DFT results

Q: What does r²SCAN with independent particles and HSE06's gap, at long wavelengths give for orthorhombic HfZr2N4 in Pnma, No. 62?
A: The Δn(ω→0) in the IPA is 0.143 and the zero-frequency IPA refractive index n(0) is 2.92.

Q: What does Meep, on r²SCAN give for hexagonal Sc2Fe3Ir in P6_3/mmc, No. 194?
A: The extinction ratio of the wire-grid polariser at a wavelength of 365 nm is 32.7 dB and the wire grid polarizer transmission (365 nm) is 66 %.

Q: What does HSE06 hybrid DFT give for breyite (CaSiO3) in P-1, No. 2?
A: The calculated E_gap is 6.60 eV.

Task: estimate the r²SCAN+rVV10 result for the (111) face of plagionite (Pb5Sb8S17).
Answer: surface energy per unit area 0.33 J/m2

Q: What does r2SCAN meta-GGA give for tetragonal CaCoC in P4_2/mmc, No. 131?
A: The net magnetic moment μ is 0.00 Bohr magnetons per atom.

Task: estimate the GGA-PBEsol result for the (100) A15 Mo3Ir surface.
Answer: work function 4.58 eV

In the lab, Ca2Nb2O7 (P21) shows a density of 4.39 g/cm³.
Q: What does r2SCAN meta-GGA give for cubic Ca2Nb2O7 in Fd-3m, No. 227?
A: The density is 4.42 g cm⁻³, the formation energy with respect to competing phases is 40 meV/atom and the cohesive energy of the solid is 6.52 eV per atom.

Q: What does r²SCAN+rVV10 give for rhombohedral Rh4GaGe3 in R3, No. 146?
A: The plasma frequency ωp along a is 2.98 eV, the ωp,b is 2.98 eV, the unscreened plasma frequency along c is 3.02 eV and the max. eigenvalue of the ωp tensor is 3.02 eV.